β-MoSi2, (0001)-plane biaxial strain: +2.4%; GGA-PBEsol; ε⊥ (normal to the (0001) plane): -1.344 %